Calculated properties

DFT-PBEsol run on Sc3Al2N5 (Immm) finished: bulk modulus B = 227 GPa
HSE03 run on PbFe2S4 (I4/m) finished: bulk modulus B = 17 GPa
HISS run on BaIr2As2 (I4/mmm) finished: bulk modulus B = 101 GPa
PET-MAD-S 1.6 (machine-learned potential) run on ScRhPt2 (P4/mmm, no. 123) finished: bulk modulus B = 183 GPa